Pt4CuAl3 (space group I4/mmm, #139) by r2SCAN meta-GGA -> V/N 14.0 A^3/atom
CePdSb2 (space group P4/nmm) by r2SCAN meta-GGA -> Ce 5d partial density of states at the Fermi level per eV per Ce atom 0.53, Ce 4f partial density of states at the Fermi level per eV per Ce atom 1.04, Pd 4d partial density of states at the Fermi level per eV per Pd atom 0.42, Sb 5s partial density of states at the Fermi level per eV per Sb atom 0.022, Sb 5p partial density of states at the Fermi level per eV per Sb atom 0.46